First-principles data

formula  space group  theory  remark  result
Pd5Pb  C2/m  PET-MAD-S 1.6 (machine-learned potential)  -  bulk elastic modulus 141 GPa
Li2PbGeSe2S2  Fmm2  M06-SX  -  calculated bandgap energy 3.0 eV
BeZn3Te4  R3m  HSE06 hybrid DFT  -  formation energy -0.6 eV/atom
La2Se3  R-3c  GGA-PBEsol  without LO-TO splitting  maximum zone-center phonon frequency (no LO-TO splitting) 176 cm-1